We ran r2SCAN with half a core hole on the O atom (of those within 4 Å) whose 1s level changes most at an O vacancy (charge +2) in amorphous InGaZnO4 of low density (4.75 g/cm³) (remark: such values missed their lab check; a learned potential made the glass; some sites include a lasting rearrangement of the glass) and found that its centroid energy E$_{c}$ of the O K-edge X-ray absorption spectrum (integration window 528–548 eV, 1 eV broadening, measured ZnO peak as energy calibrant, largest value for 15 sites) is 539.22 eV, its 1σ spread of the O K-edge absorption centroid over 15 sites is 0.32 eV, its shift in the O K-edge absorption threshold from that of the same atom with no defect, average of 15 sites is -0.15 eV, its edge-onset shift ΔE in the O K-edge absorption spectrum versus the same atom in the defect-free host, lowest of 15 sites is -1.02 eV, its maximum signed shift among 15 sites of the O K-edge NEXAFS onset from that of the same atom in the defect-free cell is 0.82 eV and its variability (1 SD) of the O K-edge absorption threshold shift across 15 sites is 0.49 eV.